Computed values

Ga2CS in R3m, Se substituting for S, 1 in 7; PBE+D3(BJ); unit cell dimension a: 3.523 Å; lattice constant c: 18.51 Å; average nearest-neighbor distance at the 4-coordinate dopant site: 2.492 Å; change in cell volume per atom: 1.094 %
thallium(I) oxide, substitutional N impurity at the O site (NO) in a sheet, 6.25% N doping; DFT (r2SCAN); conduction band minimum below the vacuum level: 4.07 eV